DFT results

Within HSE06 on r2SCAN geometries, an O atom (bonded to 4 In; 3.28 Å from the defect) at interstitial H (charge -1; as H on metal; nearest metals In at 1.8 Å, Zn at 2.6 Å, In at 3.1 Å, Zn at 3.1 Å and Zn at 3.1 Å) in amorphous In-Zn-O with In:Zn = 1:1 (remark: such values missed their lab check; a learned potential made the glass; usually not the lowest form at this charge) is found to have a ¹⁷O quadrupole coupling constant (C_Q) of 3.09 MHz.

the second intermediate in the aqueous cleavage of the Si-Ge bond of Si(GeH3)2(OH)-GeH3 (a cluster model of SiGe) by F⁻ with NH4⁺ (3 further explicit waters, etchant at 1 mol/L, its parts already together, associative path; at this point: with the bond broken and a new group on the center) was studied in B3LYP-D4/C-PCM, where its length of the Si–Ge bond to the leaving group equals 4.333 Å, its interatomic distance between Si and F in the new bond equals 1.643 Å and its angle between the newly formed bond and the leaving-group bond equals 96 degrees.

Within DFT (r2SCAN), P on Si's site with added H near the interface of HfO2/SiO2 on Si(001) (in the silicon, 7.2 Å away from interface 1 with SiO<sub>2</sub>, top (001) face) (remark: one site in one model; the passivant doesn't stay bonded at the defect; not checked against measurements) is found to have a passivation reaction energy ΔE<sub>r</sub> (products minus reactants, H<sub>2</sub> molecules as the atom reservoir, E<sub>F</sub> at mid-gap of Si) of 1.15 eV.

MgCp2 adsorbed on 4H-SiC(0001), with one H on each top Si atom (molecular adsorption, coverage 1.02 nm⁻²) was studied in r2SCAN+rVV10, where its net QTAIM charge of the adsorbate equals 0.01 e and its adsorption-induced vacuum level shift equals -0.11 eV.